Calculated properties

TiMoCo2Ge2 (space group P-4m2); r2SCAN+rVV10 (remark: with a line 81% as strong at 298 cm⁻¹); wavenumber of the strongest IR band 288 1/cm